DFT results

Ti6ON (space group P-31c, #163), (10-11) surface plane by r²SCAN → WF 3.22 eV
GaHf4C2 (space group Cmcm, #63) by r²SCAN → ΔH_f -0.83 eV atom⁻¹
FePd2Au (space group P4/mmm) by r2SCAN, harmonic → min. optical phonon freq. at Γ (DFT-r2SCAN, neg. if imag.) 88 cm⁻¹, maximum Γ-point phonon frequency ω_max (r²SCAN, no non-analytic term correction) 233 cm⁻¹, softest cell-doubling zone-boundary phonon in r2SCAN (imaginary frequencies given as negative) 51 cm⁻¹, r²SCAN minimum phonon frequency (negative if imaginary, otherwise set to 0) 0 cm⁻¹, maximum phonon frequency (r2SCAN) 256 cm⁻¹, mean phonon wavenumber at the r²SCAN level 137 cm⁻¹
BiAl2S4 (space group P4/nnc), (110) surface by r2SCAN+rVV10 → surface energy per unit area 0.47 J/m²